DFT results

Q: What does PBEsol give for half-Heusler MgCuSb in F-43m?
A: The incompressibility is 75 GPa.

Task: estimate the r²SCAN+U result for Sr2LaCo3O8 in Pbcm.
Answer: incompressibility 140 GPa

Q: What does PBEsol give for cubic Ti3NbCo8Al4 intermetallic in Pm-3m, #221?
A: The incompressibility is 201 GPa.

Task: estimate the r2SCAN result for rhombohedral aluminum telluride (AlTe) in R3m, #160.
Answer: incompressibility 17 GPa

Q: What does r²SCAN+U give for trigonal copper aluminum chromium oxide (Cu2AlCrO4) in P-3m1, #164?
A: The incompressibility is 176 GPa.

Task: estimate the r2SCAN result for Mn2TiO6 in P42/mnm.
Answer: incompressibility 246 GPa

Task: estimate the r2SCAN result for Zr3Ta14Mn13 in P4/mmm.
Answer: incompressibility 202 GPa

Q: What does r²SCAN+rVV10 give for orthorhombic BeB2C2 in Pmmn, #59?
A: The incompressibility is 204 GPa.